First-principles data

rhombohedral Nd14Cu2P6S7 (R-3m); r²SCAN; calculated density 6.02 g cm⁻³; E_compound − E_competing phases 6 meV per atom; DOS at the Fermi level 0.37 per eV per atom
trigonal Rh6Sn5Bi (P31m); r²SCAN; calculated density 10.02 g cm⁻³; E_compound − E_competing phases 17 meV per atom; E_coh 4.69 eV atom⁻¹; DOS at the Fermi level 0.35 per eV per atom